{"formula": "La3GaO6", "sg": "Cmc21", "xc": "HSE", "theoretical Eg^dir [eV]": 5.62, "theoretical SOC-corrected band gap [eV]": 5.47}
{"formula": "La2ZnO4", "sg": "Pnma", "xc": "r2SCANh", "ΔHf [eV per atom]": -3.09}
{"formula": "ordered Mg0.25Cd0.75O", "sg": "P-43m", "case": "sodium interstitial defect (Na_i)", "xc": "a hydrogen-like model (on r2SCAN's band mass)", "remark": "a hydrogen-like estimate", "donor ionization energy [eV]": 0.03, "deepest defect level measured from the nearest band edge [eV]": 0.03}
{"formula": "BaEr2Te4", "sg": "Pnma", "xc": "the study of doping limits (r2SCAN+rVV10, against HSE06's band edges)", "EC − EF at the n-type doping limit [eV]": -0.92, "Fermi-level limit for hole doping, measured upward from the top of the valence band [eV]": -0.63}